compound, symmetry, case, functional, result
tungstenite (WS₂), P6₃/mmc, C-for-W substitution (C_W), DFT-HSE06, "closest carbon–sulfur distance, charge state 0 1.78 Å; C displacement from the ideal lattice site, charge state 0 1.18 Å; closest carbon–sulfur distance, charge state -1 1.79 Å; C displacement from the ideal lattice site, charge state -1 1.11 Å; closest carbon–sulfur distance, charge state -2 1.82 Å; C displacement from the ideal lattice site, charge state -2 0.79 Å"
rhombohedral MoS₂, -, interstitial C atom (Cᵢ), DFT-HSE06, "closest carbon–sulfur distance, charge state 0 1.63 Å"